DFT results

[HSE06 ΔSCF on r2SCAN+rVV10 geometries] bare α-Al2O3(0001), surface Al atom (bonded to 3 O, and to N of the adsorbate; 0.4 Å above the adsorbate-free surface's top heavy atom; one of 3 alike) beside intact adsorbed Al(NMe2)3, coverage 0.73 per nm² (remark: its lab check passed, but had no case like this; partly dissociated, with a bond stretched by over 18%; its calibration, in a metal, may not carry over): BE(Al 2p3/2) relative to E_vac of the surface prior to adsorption (single-line experimental calibration) = 78.29 eV